When a (101̄0)-oriented surface of Ni₃Pd₃Ge₂Si [P6̄2m, no. 189] (d_slab = 5.4 Å) is calculated with HSE06 (remark: doubtful: it includes the strain energy of another functional's geometry), the surface energy per unit area is 1.6 J m⁻². When a (001)-oriented surface of MnTiSb [P4/nmm, no. 129] (d_slab = 6.0 Å) is calculated with WC (remark: doubtful: it includes the strain energy of another functional's geometry), the surface energy per unit area is 0.7 J m⁻². We ran HSE06 on the (110) surface of La2AsSe [P4/mmm] (6.1 Å film) (remark: doubtful: it includes the strain energy of another functional's geometry) and found that its surface energy per unit area is 0.6 J m⁻². When a (100)-oriented surface of Cu₃Pd [I4/mmm, no. 139] (d_slab = 3.7 Å) is calculated with PET-OMat-S (machine-learned potential), the surface energy per unit area is 1.6 J m⁻². We ran LDA on a (010)-oriented surface of Sn₂BaTe₃ [C2/c, no. 15] (d_slab = 9.9 Å) (remark: doubtful) and found that its surface energy per unit area is 0.4 J m⁻². We ran r²SCAN on a (100)-oriented surface of Rh₂Si [Pnma, no. 62] (d_slab = 10.7 Å) and found that its surface energy per unit area is 2.3 J m⁻². When the (101) surface of Rh5Zn [P4/mmm] (13.1 Å film) is calculated with r²SCAN, the surface energy per unit area is 2.4 J m⁻². We ran SevenNet-0 (machine-learned potential) on a (001)-oriented surface of Ag₄TeO₅ [I4/m, no. 87] (d_slab = 7.8 Å) and found that its surface energy per unit area is 0.4 J m⁻².